First-principles data

Formula & Symmetry & System & Functional & Theoretical bandgap energy [eV] & measured \\
\hline
Ba2BiCd6Sb & Amm2 & keeping the Ba2In6BiSb lattice & rMS-RPBEl & 0.0 & - \\
Se2V & R3m & at p = 1 GPa & HSE06+D3(BJ) & 0.4 & - \\
ordered Ga0.2Al0.8P & I-4 & +0.5% isotropic strain within the (110) plane & HSE06 hybrid DFT & 2.2 & - \\
cuprite Cu2O & - & -1.5% isotropic strain within the (111) plane & HSE06 hybrid DFT & 2.0 & unstrained Cu2O (Pn-3m): band gap = 2.0 eV (bulk) \\